Computed values

We ran r2SCAN on HSE06 geometries on the Oᵢ defect in monoclinic O₂Zr (charge -1, spin 1/2, about C1 symmetry, nucleus: Zr with 8 O at 2.07 to 2.36 Å, 2.21 Å from the atom with the most spin) (remark: this charge is never the stable one; the isotropic part is numerically unsure by about 3 MHz; the isotropic part lacks core polarization; in a test radical the isotropic part was over 25% off the all-electron value) and found that its ⁹¹Zr Fermi contact term A_iso is 11.0 MHz.